Computed values

orthorhombic Hf2ZrNbN4 (space group Pmm2, No. 25), neutral vacant Hf site (site 1 of 2), 32-atom supercell, referenced to the pure elements by DFT-PBEsol -> defect formation enthalpy ΔHf 2.7 eV
trigonal AuAg8In3 (space group P3m1, No. 156), neutral In antisite on the Ag site (site 3 of 8), 48-atom supercell, referenced to the pure elements by DFT-r2SCAN -> defect formation enthalpy ΔHf -0.3 eV
trigonal YAgS2 (space group P3m1, No. 156), neutral S antisite on the Ag site, 36-atom supercell, referenced to the pure elements by SevenNet-0 (machine-learned potential) (remark: doubtful: a label or description may not fit the structure that was computed) -> defect formation enthalpy ΔHf 1.0 eV
La2Ir3ZnGe4 (space group C222), neutral Ir vacancy (5-fold site), 30-atom cell, from the pure elements by DFT-r2SCAN -> defect formation enthalpy ΔHf 1.5 eV
tetragonal Hf3Ru2Ir (space group P4/mmm, No. 123), neutral Ru antisite on the Ir site, 24-atom supercell, referenced to the pure elements by DFT-r2SCAN -> defect formation enthalpy ΔHf 0.2 eV
tetragonal TiTe (space group P4/nmm, No. 129), neutral vacant Ti site, Te-rich case, periodic cell with 32 atoms by r²SCAN+D3(BJ)-ATM -> defect formation enthalpy ΔHf -0.5 eV
tetragonal Ca2Pt2Pd2P3 (space group I-4m2, No. 119), neutral vacant P site (5-fold site), 36-atom supercell, referenced to the pure elements by OFR2 (remark: doubtful: it includes the strain energy of another functional's geometry) -> defect formation enthalpy ΔHf 2.6 eV
tetragonal MoGeO4 (space group I4_1md, No. 109), neutral Ge antisite on the Mo site, 24-atom supercell, referenced to the pure elements by DFT (LDA) (remark: doubtful: it includes the strain energy of another functional's geometry) -> defect formation enthalpy ΔHf 0.6 eV
monoclinic InGaAl2N4 (space group Pm, No. 6), neutral vacant N site (site 3 of 8), 32-atom supercell, referenced to the pure elements by DFT-PBEsol -> defect formation enthalpy ΔHf 4.3 eV
tetragonal Mo6PtAl (space group P-4m2, No. 115), neutral vacant Pt site, 32-atom supercell, referenced to the pure elements by r²SCAN+SOC (remark: doubtful: it includes the strain energy of another functional's geometry) -> defect formation enthalpy ΔHf 3.5 eV
rhombohedral Mo2SSe2Te (space group R3m, No. 160), neutral vacant Te site, 24-atom supercell, referenced to the pure elements by DFT (LDA) (remark: doubtful: it includes the strain energy of another functional's geometry) -> defect formation enthalpy ΔHf 2.3 eV
orthorhombic Lu5Si3O (space group Fmmm, No. 69), neutral vacant Lu site (17-fold site), 36-atom supercell, referenced to the pure elements by DFT-PBEsol -> defect formation enthalpy ΔHf 2.6 eV
Fr2RbBiF6 (space group Fm-3m), neutral Fr-on-Rb antisite, 40-atom cell, from the pure elements by DFT-PBEsol (remark: doubtful: the cell isn't fully relaxed) -> defect formation enthalpy ΔHf 0.9 eV
CaLa3Se4 (space group Pm-3m), neutral Ca vacancy, 32-atom cell, from the pure elements by PET-MAD-S 1.6 (machine-learned potential) -> defect formation enthalpy ΔHf 1.4 eV
tetragonal La2TiIr4Ge3 (space group P-4m2, No. 115), neutral H interstitial, 30-atom supercell, referenced to the pure elements by MACE-MPA-0 (machine-learned potential) -> defect formation enthalpy ΔHf -0.4 eV
monoclinic GaAlAs2 (space group Pm, No. 6), neutral vacant As site (site 6 of 6), 48-atom supercell, referenced to the pure elements by DFT-r2SCAN -> defect formation enthalpy ΔHf 4.0 eV
orthorhombic La4Ni3Sb8 (space group Fmm2, No. 42), neutral vacant Ni site (site 1 of 2), 30-atom supercell, referenced to the pure elements by DFT-HSE06 (remark: doubtful: it includes the strain energy of another functional's geometry) -> defect formation enthalpy ΔHf 0.6 eV
monoclinic Sr2AuBiO6 (space group C2/m, No. 12), neutral vacant Au site, 50-atom supercell, referenced to the pure elements by r²SCAN+D3(BJ)-ATM -> defect formation enthalpy ΔHf 5.4 eV
monoclinic Pb4SeTe3 (space group C2/m, No. 12), neutral vacant Te site (site 1 of 3), 48-atom supercell, referenced to the pure elements by DFT-r2SCAN -> defect formation enthalpy ΔHf 2.4 eV
monoclinic Ca6Mg5Al (space group C2/m, No. 12), neutral vacant Mg site (site 3 of 3), 24-atom supercell, referenced to the pure elements by DFT-r2SCAN -> defect formation enthalpy ΔHf 0.6 eV
tetragonal Zr4RuPd (space group P4/mmm, No. 123), neutral vacant Ru site, 24-atom supercell, referenced to the pure elements by DFT-r2SCAN -> defect formation enthalpy ΔHf 1.9 eV
monoclinic Ge8SSe3Te4 (space group Pm, No. 6), neutral Te antisite on the Se site (site 2 of 3), 32-atom supercell, referenced to the pure elements by rVV10 -> defect formation enthalpy ΔHf 0.4 eV
PtTeSe4, neutral vacant Se site (next to 2 Pt and 1 Te) in a sheet, 36-atom supercell, referenced to the pure elements by r²SCAN+rVV10 (remark: doubtful: it includes the strain energy of another functional's geometry) -> defect formation enthalpy ΔHf 1.4 eV
trigonal HfZr2TaN4 (space group P3m1, No. 156), neutral vacant Hf site, 32-atom supercell, referenced to the pure elements by r²SCAN+SOC (remark: doubtful: it includes the strain energy of another functional's geometry) -> defect formation enthalpy ΔHf 2.5 eV